DFT results

Ge(001)-(2×1):H, reaction GeH2(g) + H* → GeH3* (insertion in a surface bond) at a surface Ge atom, 2.56 nm² cell by r2SCAN+rVV10 -> length of the newly formed Ge-Ge bond in the product 2.41 Å, Ge-H bond length of the newly formed bond in the product 1.53 Å